Computed values

When Sr₂Fe₂OS₂Cl₂ (I4/mmm, no. 139) (+1% uniaxial strain along [001]) is calculated with HSE06 hybrid DFT, the net magnetic moment μ is 0.89 Bohr magnetons per atom.